Calculated properties

When the 96 O atoms in amorphous InGaZnO₄ with a low mass density of 5.24 g cm⁻³ (non-defective cell, melt-quench realization 4) is calculated with HSE06 on r2SCAN geometries (remark: such values missed their lab check; a learned potential made the glass), the all-site mean magnitude of C_Q (e²qQ/h) for ¹⁷O is 4.45 MHz, the ⟨abs(C_Q)⟩ of ¹⁷O over the 69 sites with 3 metal–O bonds each is 5.17 MHz and the ⟨abs(C_Q)⟩ of ¹⁷O over the 27 sites with 4 metal–O bonds each is 2.58 MHz.

When cubic Y₆Pt₁₃Al₄ (#229) (r2SCAN-relaxed structure) is calculated with PBEsol + Boltzmann transport with a constant mean free path (remark: the same calculation in r2SCAN missed its lab check), the ordinary Hall coefficient R_0 in the weak-field limit at 295 K (negative for electron-like carriers) is 5.07 ×10⁻¹⁰ m³/C.

We ran r2SCAN+rVV10 on the etch step (*N)2SiF2 + CHF3(g) → (*N)SiF3 + *N(CHF2) (CHF3 breaking the Si-N back bond; once the site has reacted with 1 HF) on amorphous Si₃N₄ with 4.3 × 10¹⁴ F/cm² and 4.3 × 10¹⁴ NH/cm² (Si site with initial bond lengths Si-F 1.58, 1.58 Å and Si-N 1.72, 1.74 Å, breaking the 1.72 Å bond, 1.16 nm² cell) (remark: one patch of a glass that a learned potential made; one site of one small amorphous model; the surface is metastable, as it has a lower form) and found that its vacuum-referenced highest occupied eigenvalue of the slab prior to the step is -6.28 eV, its energy of the lowest unoccupied state of the initial slab, referenced to vacuum is -2.10 eV, its change in surface-normal dipole per cell at the TS vs. the pre-reaction surface (outward positive) is 0.21 e Å and its TS Hirshfeld charge (reacting N atom) is -0.33 e.

We ran HSE06 on r2SCAN geometries on a Ga atom (neighbours O at 1.86, 1.86, 1.86 and 2.02 Å; nearest metal Zn at 2.75 Å; 1.96 Å from the defect) at an O vacancy (charge +1; the missing O was bonded to 3 Ga and 1 Zn; nearest metals Ga at 1.7 Å, Ga at 2.0 Å, Ga at 2.4 Å, Zn at 2.6 Å and Ga at 3.6 Å) in amorphous In-Ga-Zn-O (In:Ga:Zn = 1:4:1) (remark: a learned potential made the glass; this form is never the stable one in HSE06) and found that its s contribution to the local spin moment in the PAW sphere is 0.016 electrons, its l = 1 projected spin population in the atom's PAW augmentation sphere is 0.025 electrons and its local d spin magnetization in the PAW sphere is 0.011 electrons.

When a Ga atom (neighbours O at 1.78, 1.84 and 1.85 Å; H at 1.61 Å; nearest metal Ga at 2.80 Å; 1.61 Å from the defect) at an O vacancy holding two H (charge 0; as two H on metals; the missing O was bonded to 3 Ga; nearest metals Ga at 1.6 Å, Ga at 2.0 Å, Ga at 2.1 Å, Ga at 3.5 Å and Ga at 3.5 Å) in a-GaZnO (Ga:Zn = 5:1) is calculated with HSE06 on r2SCAN geometries (remark: such values missed their lab check; a learned potential made the glass), the ⁷¹Ga quadrupolar coupling constant C_Q is -19.6 MHz and the asymmetry η_Q of the quadrupole coupling tensor is 0.28.

We ran r2SCAN on germanium-doped tetragonal-phase Hf₀.₅Zr₀.₅O₂ (P42/nmc), doping level 6.25% of cation sites (on a (111) polar-phase template at -2% epitaxial strain, in its own energetically favored orientation, one Hf₁₅Zr₁₅Ge₂O₆₄ quasirandom configuration) (remark: not checked against measurements; the tetragonal cell is distorted, and is tetragonal only on average) and found that its calculated E_gap (counting any defect levels) is 4.64 eV.

When Zn incorporated on the In sublattice (Zn_{In}) in cubic indium sesquioxide (In position of site symmetry C2, defect charge -1) is calculated with r2SCAN, the minimum principal value of the onsite force-constant tensor Φ_ii of the zinc atom is 4.8 eV/Å², the on-site IFC of Zn (intermediate axis) is 7.3 eV/Å² and the Zn self-force constant along the stiffest principal axis is 8.2 eV/Å².

We ran PBEsol ΔSCF on r2SCAN+rVV10 geometries on a Mo atom (in Cl3MoO; bonded to O and 3 Cl, and to O of the surface) of the adsorbed product of the step O-H* + MoOCl4 → O-MoOCl3* + HCl on α-cristobalite SiO₂(101) with 4.9 Q³ silanols/nm² (coverage = 0.61/nm2) (remark: its lab check passed, but had no case like this; its calibration, in a metal, may not carry over; the product may have lower forms; less sure, as electrons probably drifted into a level that the hole pulls down; functionals disagree widely; less sure for a transition metal in a compound) and found that its Mo 3d5/2 BE (vs. E_vac of the adsorbate-free surface, one-point calibration to experiment) is 238.95 eV.

When NO on bare CoSi₂(111) terminated by a Si-Co-Si trilayer (adsorbed as the whole molecule, 0.91 per square nanometre) is calculated with RPBE (remark: not checked against measurements), the electronic adsorption energy ΔE_ads, exothermic negative is -1.29 eV.

When a Ga atom (bonded to 4 O; 3.70 Å from the defect) at interstitial H (charge -1; as H on metal; nearest metals In at 1.8 Å, In at 2.1 Å, In at 2.9 Å, In at 2.9 Å and In at 3.2 Å) in amorphous In-Ga-Zn-O (In:Ga:Zn = 10:1:1) is calculated with r2SCAN (remark: such values missed their lab check; a learned potential made the glass; usually not the lowest form at this charge), the ⁷¹Ga quadrupolar coupling constant C_Q is -9.9 MHz and the asymmetry η_Q of the quadrupole coupling tensor is 0.21.

We ran RPBE//rev-vdW-DF2 on the reaction Mo((CH3)3CN)2(N(CH3)2)2* → Mo((CH3)3CN)2(CH3NCH2)(N(CH3)2)* + H* on Mo(110) precovered with 2.3 (CH3)3CN per nm² (A = 1.75 nm²) and found that its saddle-point energy with respect to the gaseous reactant is 4.64 eV and its transition-state energy relative to that on the clean surface, both referenced to the gas phase is 4.59 eV.

We ran r2SCAN with HSE06 band edges + a polaron self-interaction correction on Mo incorporated on the Ti sublattice (Mo_{Ti}) in cubic strontium titanium oxide (remark: less sure for a partly filled d or f shell; a charge may not be stable; the host's gap is unsure) and found that its charge-state transition level (+/2+) referenced to the VBM is 2.56 eV and its charge-state transition level (+/2+) under the CBM is 0.77 eV.

When one impact of a neutral 35 eV Ar atom on adsorbate-free buckled-dimer Si(100)-p(2×2) surface (at normal incidence, aiming point 0.1 Å from the highest Si atom, line of incidence 0.10 Å from surface Si and 1.82 Å from Si at a depth of 1.4 Å, substrate at 0 K, depths relative to the highest substrate atom, positive into the substrate) is calculated with r2SCAN molecular dynamics (remark: one trajectory, not a mean), the substrate kinetic energy E_k at 434.8 fs is 6.57 eV.

When gaseous Ga(allyl)Me (name: (allyl)(methyl)gallium) is calculated with ωB97M-V//ωB97X-D3(BJ), the Ga-centred 4p character of the orbital holding the additional electron in the structurally relaxed anion is 32 %, the C-centred 2p character of the orbital holding the additional electron in the structurally relaxed anion is 28 %, the Ga-centred 4s character of the orbital holding the additional electron in the structurally relaxed anion is 28 %, the proportion of the added electron's orbital lying outside the occupied shells of the free atoms at the optimized anion geometry is 5 % and the rms radius of the added electron's orbital at the anion equilibrium geometry is 2.2 Å.

When the reaction Al(CH3CH(CH2)CH3)2(dmap)* → Al(CH3CH(CH2)CH3)(dmap)* + CH3CH(CH2)CH3* on Al/Ni-terminated NiAl(110) (dmap: 1-dimethylamino-2-propoxide) is calculated with harmonic transition-state theory on RPBE//rev-vdW-DF2 (remark: the reactant is unbound in this method, so this means little), the log10(k_1/s⁻¹), forward step, T = 200 °C is 6.4, the log10(k_1/s⁻¹), forward step, T = 300 °C is 7.4 and the log10(k_1/s⁻¹), forward step, T = 400 °C is 8.2.

When the antipolar Pbca phase of ZrO₂ with 3.12% of the cations replaced by Ga, another 3.12% by Sc and 1.56% of the O atoms removed for charge compensation (zero external stress, random alloy modelled by one Zr₃₀GaScO₆₃ SQS) is calculated with r2SCAN+rVV10 (remark: not checked against measurements), the energy referenced to the polar Pca21 structure is -7.4 meV per formula unit.

We ran HSE06 on the F_O defect in a-In-Ga-Zn-O with a cation ratio of In:Ga:Zn = 3:1:2 (original O-site coordination: 1 Ga + 2 In at 1.90, 2.04 and 2.20 Å, respectively) (remark: a learned potential made the glass; not checked against measurements; one site in one model) and found that its energy change on filling the oxygen vacancy from ½F₂ (charge 0 before and +1 after, Fermi level at the conduction band edge, negative if favourable) is -4.46 eV and its energy change on filling the oxygen vacancy from ½F₂ (charge +2 before and +1 after, Fermi level at the conduction band edge, negative if favourable) is -3.98 eV.

We ran r2SCAN+rVV10 on polar o-ZrO₂ with 3.12% of the cations replaced by Ba and 1.56% of the O sites left vacant as compensation (+2% biaxially strained (001) film, disorder represented by a single Zr₃₁BaO₆₃ SQS, concerted polarization flip, polar and spacer layers exchanging roles) and found that its volume per cation at the transition state is 35.43 Å3 and its calculated E_gap (at the transition state) is 4.06 eV.

We ran ωB97M-V//r2SCAN+rVV10 on the reaction SiH4(g) → SiH3* + H* (dissociative adsorption; SiH3 goes to the Ga adatom and H to the Ga rest atom) at an adatom and the nearest rest atom (bare Ga and bare Ga) on clean (2×2)-reconstructed GaN(0001) with gallium adatoms (surface supercell of 1.05 nm²) (remark: r2SCAN+rVV10 missed its lab check on barriers; other bonds change too) and found that its activation barrier from the adsorbed state is 0.45 eV, its E_TS relative to separated reactants is -0.13 eV and its overall energy barrier (largest rise from any state to a later one) is 0.45 eV.

When the gas-phase ion-pair formation e⁻ + PhSH → Ph⁺ + SH⁻ + e⁻ (parent molecule: benzenethiol) is calculated with CCSD(T)//ωB97X-D3(BJ) (remark: not checked against measurements), the thermochemical reaction threshold ΔE(0 K) is 9.70 eV.

When the elementary step CoH(PF₃)₄* + H* → Co(PF₃)₄* + H₂* on Co/Si-terminated CoSi(100) is calculated with RPBE//rev-vdW-DF2 (remark: this method puts whole depositions too far uphill), the reaction energy relative to isolated adsorbed species, without coadsorbate interactions is -0.18 eV.

When the gas-phase ion-pair formation e⁻ + IrCp(CO)2 → Ir(CO)2⁻ + Cp⁺ + e⁻ is calculated with PBE0-D3(BJ)//ωB97X-D3(BJ) (remark: not checked against measurements), the thermochemical reaction threshold ΔE(0 K) is 10.33 eV.

When the reaction Al(CH3CH(CH2)CH3)2(dmap)* → Al(CH3CH(CH2)CH3)(dmap)* + CH3CH(CH2)CH3* on Al-terminated θ-CuAl2(001) (dmap: 1-dimethylamino-2-propoxide) is calculated with rev-vdW-DF2, the stretched Al-C bond length in the TS geometry (bond breaking) is 2.34 Å, the TS imaginary mode frequency with a frozen slab (absolute value) is 479 cm-1, the net QTAIM charge on the adsorbate in the transition state is -0.55 e and the ZPE correction to the forward barrier is -0.02 eV.

We ran r2SCAN on a freestanding [111]-oriented nanowire, 0.62 nm in diameter, of cubic ZrN (zirconium mononitride) (#225) (20 atoms per unit cell, composition Zr₁₀N₁₀) (remark: this method missed its lab check on elements' work functions; magnetic here, unlike the bulk, perhaps spuriously; counted from a Fermi level inside its gap) and found that its work function is 3.12 eV.

We ran HSE06 on Co on Hf's site in monoclinic HfO2 (P21/c) (net spin 3 μB at charge +2 and 2 μB at charge +1, in a metastable form at charge +1) (remark: the same atoms are lower as another defect; the spin is unsure; such energies were too low in their lab check) and found that its vertical photoluminescence energy for electron capture at charge +2 is 4.36 eV.

We ran transition-state theory on rev-vdW-DF2//r2SCAN+rVV10 on the reaction O-H* + SiH4 → O-SiH3* + H2 on NH₂/OH/NH-terminated amorphous Si₂N₂O (1.7, 3.4 and 3.4 groups/nm², respectively) (1.18 nm² supercell, gas pressure 10 Pa) (remark: this method missed its lab check on sticking probabilities; its edge-sharing tetrahedra may be unusually reactive; one patch of a glass that a learned potential made; the slab has a lower form) and found that its log10 of the net rate per site in s⁻¹ at 150 °C, ignoring competing reactions is -11.1, its log10 of the net rate per site in s⁻¹ at 250 °C, ignoring competing reactions is -8.7, its log10 of the net rate per site in s⁻¹ at 350 °C, ignoring competing reactions is -7.0 and its log10 of the net rate per site in s⁻¹ at 450 °C, ignoring competing reactions is -5.8.

We ran LDA on r2SCAN+rVV10 geometries on N substituting for O at the 180° domain wall on (010) in ferroelectric orthorhombic (Pca2_1) Hf₀.₅Zr₀.₅O₂ (with the tetragonal pattern kept and the polar layers in register, cations ordered in planes that alternate along c, at +1% biaxial strain across the polar axis, charge -1, defect at (0.25, 0.75, 0.25) of the non-polar parent's cell, 3-fold O site, one defect per 53 Å² of wall) (remark: not checked against measurements; the wall slides freely from some places; the wall is held partway through a step, so it depends on the defects' spacing; uncorrected for its images' field, which can attract the wall) and found that its defect binding energy at the domain wall, where positive values favour binding is 0.238 eV.

When an isolated pair of neutral H and Sb atoms (lowest electronic state found, head-on collision, by centre-of-mass energy) is calculated with scalar-relativistic LDA (remark: not checked against measurements), the r_min(E = 1 eV) is 1.201 Å, the r_min(E = 3 eV) is 1.128 Å, the r_min(E = 10 eV) is 0.975 Å, the r_min(E = 30 eV) is 0.772 Å, the r_min(E = 100 eV) is 0.533 Å and the r_min(E = 300 eV) is 0.357 Å.

We ran ωB97M-V//ωB97X-D3(BJ) on the gas-phase dissociative electron attachment e⁻ + SnMe(CF3) → Sn(CF3) + CH3⁻ (remark: not checked against measurements) and found that its thermochemical reaction threshold ΔE(0 K) is 2.37 eV.

We ran B3LYP-D4/C-PCM with no outer waters on aqueous [SnF2(OH)4]²⁻ (octahedral, singlet) and found that its length of the Sn–F bond is 2.060 Å, its shortest Sn–O(hydroxide) distance is 2.064 Å and its longest Sn–OH bond is 2.079 Å.

We ran a collision-limit estimate on PBE0-D3(BJ) on the gas-phase reaction FeI3 → FeI2 + I (remark: not checked against measurements) and found that its maximum possible log10 k∞ at 200 °C, k∞ in s⁻¹ is 1.2, its maximum possible log10 k∞ at 300 °C, k∞ in s⁻¹ is 3.7 and its maximum possible log10 k∞ at 400 °C, k∞ in s⁻¹ is 5.5.

When Ga incorporated on the Ti sublattice (Ga_{Ti}) in rutile (titania) is calculated with HSE06, the closest gallium–oxygen distance, charge state +1 is 1.86 Å, the off-center distance of the Ga dopant, charge state +1 is 0.28 Å, the closest gallium–oxygen distance, charge state -1 is 1.98 Å and the off-center distance of the Ga dopant, charge state -1 is 0.00 Å.